DFT results

| formula | symmetry | method | avg. NN distance at the I site (3 neighbors) [Å] |
|---|---|---|---|
| La4AsPI4 | C2/m | r2SCAN+D3(BJ) | 3.285 |